{"formula": "Na2SiSe3", "sg": "Cmc21, no. 36", "case": "(001) in-plane biaxial strain of +1%, no out-of-plane cell relaxation", "xc": "HSE06", "m_e* [m_e]": 0.30}